DFT results

[r2SCAN+rVV10] clean Co(0001) surface, surface Co atom (bonded to 9 Co, and to Ga of the adsorbate; level with the adsorbate-free surface's top heavy atom; one of 3 alike) beside reacted GaMe3 (split into CH3Ga (on Co) and 2 × CH3 (on Co)), coverage 1.19 per nm² (remark: other products may be lower): shortest bond length Co-Co = 2.40 Å, longest bond length Co-Co = 2.51 Å, bond length Co-Ga (to the adsorbate) = 2.41 Å